According to r2SCAN meta-GGA, HfMnPt2 in I4/mmm has a volume of 16.2 Å3/atom. At the N12 level, Cu2ScGaSe4 in I-42m shows a volume of 22.6 Å3/atom. At the HSE06 hybrid DFT level, Ca₂CrSbO₆ in C2/m shows a volume of 11.5 Å3/atom. At the r2SCAN-L level, Si₅C₃Ge₂ in I-4m2 shows a volume of 14.0 Å3/atom.